{"compound": "reaction MoCp(CO)2(NO)(g) + 2/3 CH3CH2OH(g) → Mo(s) + 5/6 CpH(g) + 1/6 CH2CHCCH(g) + 2/3 CH3CHO(g) + 3/2 CO2(g) + 2/3 HCN(g) + 1/6 N2(g)", "method": "RPBE//rev-vdW-DF2", "remark": "this method missed its lab check, putting depositions too far uphill", "reaction energy without zero-point or thermal corrections [eV]": 0.06, "ΔG_rxn (200 °C, each gas at 1 bar) [eV]": -1.67, "ΔG_rxn (300 °C, each gas at 1 bar) [eV]": -2.00, "ΔG_rxn (400 °C, each gas at 1 bar) [eV]": -2.32}
{"compound": "reaction Ru(PF3)5(g) + 15/2 CH3OH(g) → Ru(s) + 15/2 CO(g) + 5 PH3(g) + 15 HF(g)", "method": "RPBE//rev-vdW-DF2", "remark": "this method missed its lab check, putting depositions too far uphill", "reaction energy without zero-point or thermal corrections [eV]": 17.40, "ΔG_rxn (200 °C, each gas at 1 bar) [eV]": 1.78, "ΔG_rxn (300 °C, each gas at 1 bar) [eV]": -0.98, "ΔG_rxn (400 °C, each gas at 1 bar) [eV]": -3.75}